Calculated properties

Crystal & Symmetry & Method & Remark & Result \\
\hline
MgTb$_2$S$_4$ & Pbam & r²SCAN & 4f moments left out & magnetic moment 0.00 μB per atom \\
Mn$_2$CuKO$_6$ & Cmcm & PET-OMat, Reuss's bound at 300 K (on a structure that the potential relaxed and DFT didn't) & - & Reuss bulk modulus at 300 K by a learned potential 42 GPa \\